{"formula": "LaYSi2H2", "sg": "Amm2", "xc": "r2SCAN meta-GGA", "crystallographic density Dx [g/cc]": 4.76, "energy relative to competing phases [meV atom⁻¹]": 10, "cohesive energy of the solid [eV atom⁻¹]": 4.46, "N(EF) [per eV per atom]": 0.14}
{"formula": "silver(I) orthoborate (Ag3BO3)", "sg": "R32, #155", "xc": "r2SCAN meta-GGA", "formation energy [eV atom⁻¹]": -0.97}
{"formula": "phosphorus nitride dichloride (PNCl2)", "sg": "Pnma, #62", "xc": "r2SCAN+D4", "net spin moment [μ_B/atom]": 0.00}
{"formula": "Ba3PdN", "sg": "Cmcm", "xc": "PBEsol, from the Fermi surface", "mean intraband plasma frequency [eV]": 2.06}
{"formula": "HgKI", "sg": "P4/nmm, #129", "xc": "r2SCAN meta-GGA", "ε_elec from r2SCAN": 2.59}
{"formula": "ReCsCl4", "sg": "P4/mmm, #123", "xc": "rev-vdW-DF2", "crystallographic density Dx [g/cc]": 3.35, "energy relative to competing phases [meV atom⁻¹]": 81}
{"formula": "CuTl3I4", "sg": "I-43m, #217", "xc": "r2SCAN meta-GGA", "calculated E_gap [eV]": 1.76}
{"formula": "CeBa2Li2O5", "sg": "C2/m, #12", "xc": "r2SCAN meta-GGA", "net spin moment [μ_B/atom]": 0.00}
{"formula": "LaTe2O5Cl", "sg": "Amm2, #38", "xc": "r2SCAN+rVV10", "average volume per atom [Å³/atom]": 17.5}
{"formula": "BiCa3Sb", "sg": "R-3, #148", "xc": "r2SCAN meta-GGA", "average volume per atom [Å³/atom]": 38.3}
{"formula": "GaLi3", "sg": "Pm-3m, #221", "xc": "DFT (PBE)", "average volume per atom [Å³/atom]": 16.6}
{"formula": "Zr2In2PbS4", "sg": "P-3m1, #164", "xc": "r2SCAN+rVV10, from the optical spectrum", "free-carrier plasma energy [eV]": 4.85}